Computed values

ωB97X-D3(BJ) run on TS of the protolysis ReF6(g) + CH3CH(CH3)OH(g) → Re(CH3CH(CH3)O)F5(g) + HF(g), on the doublet surface finished: Re-F distance (breaking bond) = 2.21 Å, Re-F Mayer bond order (breaking bond) = 0.45, H-O distance (breaking bond) = 1.28 Å, H-O Mayer bond order (breaking bond) = 0.34, Re-O distance (forming bond) = 1.97 Å, Re-O Mayer bond order (forming bond) = 0.87
ωB97X-D3(BJ) run on gas-phase ligand-exchange reaction ReF6 + SiH2Cl2 → ReHF5 + SiHCl2F finished: Re-F distance (reacting bond in the first reactant) = 1.82 Å, Re-F Mayer bond order (reacting bond in the first reactant) = 1.07, Hirshfeld charge on the Re in the first reactant = 0.92 e, Si-H distance (reacting bond in the second reactant) = 1.47 Å, Si-H Mayer bond order (reacting bond in the second reactant) = 0.94, Hirshfeld charge on the Si in the second reactant = 0.35 e